{"formula": "In-Ga-Zn oxide (amorphous, 1:1:2 metal atomic ratio)", "case": "O atom (bonded to 1 In and 3 Zn; 2.50 Å from the defect) at interstitial H (charge -1; as H on metal; nearest metals Zn at 1.8 Å, Zn at 1.8 Å, Zn at 2.5 Å, Zn at 2.7 Å and In at 3.0 Å)", "xc": "HSE06 on r2SCAN geometries", "remark": "such values missed their lab check; a learned potential made the glass; usually not the lowest form at this charge", "oxygen-17 quadrupolar coupling C_Q [MHz]": 3.88}
{"formula": "IrF₆(ads) → IrF₅(ads) + F(ads) on Ir(211) at a Si precoverage of 3.7 nm⁻²", "case": "simulation cell of 1.09 nm² in the surface plane", "xc": "harmonic transition-state theory on optB88-vdW//rev-vdW-DF2", "remark": "the same calculation in rev-vdW-DF2 missed its lab check on clean surfaces' barriers; it may split as it lands; may be too fast, as any rise to the separated fragments isn't counted; further bonds break past the saddle", "log10 of the forward rate constant in s⁻¹ at 200 °C": 12.6, "log10 of the forward rate constant in s⁻¹ at 300 °C": 12.6, "log10 of the forward rate constant in s⁻¹ at 400 °C": 12.6}
{"formula": "bare (110)-oriented Mo", "case": "band of the Ti-Cl stretch of Cl bonded to Mo and Ti (one mode per cell) at the reacting site before the step TiCl2* → TiCl* + Cl* (earlier: TiCl4 dissociates at its bond to Cl, then the fragment gives Cl to the face), lateral cell size 1.1 nm²", "xc": "r2SCAN+rVV10", "remark": "such values missed their lab check in r2SCAN+rVV10", "harmonic vibrational wavenumber ν̃ [cm-1]": 364}
{"formula": "trigonal Al₃Ni₂", "sg": "P3̄m1, trigonal", "case": "Mo_Al, lowest of the nonequivalent sites, elemental-reference or zero-vacancy-energy bounds for the rich limits, equilibrium with other compounds disregarded", "xc": "PBEsol on r2SCAN geometries", "remark": "not checked against measurements", "solution energy of Mo under Ni-rich conditions, relative to bulk Mo [eV]": 1.34, "solution energy of Mo under Al-rich conditions, relative to bulk Mo [eV]": 2.38}